| Compound | Symmetry | Case | Functional | Remark | Smallest-magnitude principal value of the ¹⁷O hyperfine tensor [MHz] | ¹⁷O HFC principal value A_ii (second largest in magnitude) [MHz] | Largest-magnitude principal value of the ¹⁷O hyperfine tensor [MHz] | Core-polarisation term of the isotropic ¹⁷O HFCC [MHz] |
|---|---|---|---|---|---|---|---|---|
| monoclinic hafnium oxide | P2₁/c | As_Hf, charge -2, spin 1/2, about C1 symmetry, nucleus: O with 3 Hf at 2.04 to 2.14 Å, 3.31 Å from the atom with the most spin | hybrid DFT (HSE06) | this charge is never the stable one | -10.1 | -10.3 | -19.2 | 2.12 |
| c-indium oxide | - | N_O–Fᵢ center, charge -1, spin 1/2, about C1 symmetry, nucleus: O with 4 In at 2.13 to 2.23 Å, 2.87 Å from the atom with the most spin | hybrid DFT (HSE06) | a lower, rearranged state exists | -2.07 | -2.81 | -24.5 | 5.79 |
| α-quartz silica | - | C_O–Fᵢ center, charge 0, spin 1/2, about C1 symmetry, nucleus: O with 2 Si at 1.61 Å, 2.86 Å from the atom with the most spin | hybrid DFT (HSE06) | - | 0.01 | -0.08 | -9.82 | 2.42 |
| sapphire (alumina) | - | Zn_Al, charge 0, spin 1/2, about C1 symmetry, nucleus: O with 3 Al at 1.83 to 1.92 Å and 1 Zn at 1.94 Å, 2.71 Å from the atom with the most spin | hybrid DFT (HSE06) | - | 2.41 | 2.48 | -32.0 | 9.26 |
| ordered Hf₀.₅Zr₀.₅O₂ | Pc | Oᵢ–Oᵢ center, polar orthorhombic phase, Hf and Zr in alternate (001) planes, charge +1, spin 1/2, about C1 symmetry, nucleus: O with 2 Hf at 2.04 to 2.15 Å and 1 Zr at 2.19 Å, 2.44 Å from the atom with the most spin | hybrid DFT (HSE06) | this charge is never the stable one | 2.21 | 2.57 | -25.0 | 7.50 |
| disilicon dinitride oxide | Cmc2₁ | Al_Si–Va_N center, charge +1, spin 1/2, about C1 symmetry, nucleus: O with 2 Si at 1.59 to 1.67 Å, 3.65 Å from the atom with the most spin | hybrid DFT (HSE06) | this charge is never the stable one; not fully relaxed | -37.6 | -38.1 | -52.0 | 2.90 |
| β-silicon nitride | P6₃/m | Oᵢ, charge +1, spin 1/2, about C1 symmetry, nucleus: O with 1 N at 1.30 Å and 1 Si at 1.66 Å, part of the defect, 1.3 Å from the atom with the most spin | hybrid DFT (HSE06) | - | -9.87 | -11.8 | -133 | 31.5 |
| HfSiO4 | I41/amd | F on O's site, charge 0, spin 1/2, about Cs symmetry, nucleus: O with 1 Si at 1.64 Å and 2 Hf at 2.10 to 2.29 Å, 2.85 Å from the atom with the most spin, mean of 2 alike | hybrid DFT (HSE06) | this charge is never the stable one | -36.6 | -36.7 | -67.6 | 7.77 |
| zinc oxide | - | Cr_Zn, charge +2, spin 1, about C3v symmetry, nucleus: O with 4 Zn at 1.94 to 1.99 Å, 3.77 Å from the atom with the most spin, mean of 3 alike | hybrid DFT (HSE06) | - | -0.09 | -0.14 | -0.67 | 0.01 |
| tetragonal strontium titanate | - | Cu_Ti, charge -2, spin 1/2, about C1 symmetry, nucleus: O with 2 Ti at 1.93 to 2.03 Å and 2 Sr at 2.67 to 2.69 Å, 5.86 Å from the atom with the most spin | hybrid DFT (HSE06) | some of the distortion may be the host's own | -2.19 | -2.23 | -3.78 | 0.37 |
| beta-gallium oxide | C2/m | C_O–C_O center, charge -1, spin 1/2, on the O site with 3 Ga at a mean 1.87 Å and the O site with 3 Ga at a mean 1.87 Å, about C2h symmetry, nucleus: O with 3 Ga at 1.83 to 1.95 Å, 3.13 Å from the atom with the most spin, mean of 4 alike | hybrid DFT (HSE06) | - | -9.53 | -9.63 | -19.1 | 2.34 |
| IGZO | P2/m | Fᵢ–Fᵢ center, Ga and Zn ordered in rows, charge -1, spin 1/2, about Cs symmetry, nucleus: O with 2 Zn at 1.91 to 2.04 Å and 2 Ga at 1.93 to 2.05 Å, 2.44 Å from the atom with the most spin, mean of 2 alike | hybrid DFT (HSE06) | this charge is never the stable one | -1.29 | -1.47 | -28.6 | 7.26 |
| m-zirconia | - | C_O, charge +3, spin 1/2, on the O site with 3 Zr at a mean 2.09 Å, about C1 symmetry, nucleus: O with 4 Zr at 2.11 to 2.32 Å, 4.22 Å from the atom with the most spin | hybrid DFT (HSE06) | - | -4.63 | -4.71 | -11.0 | 1.53 |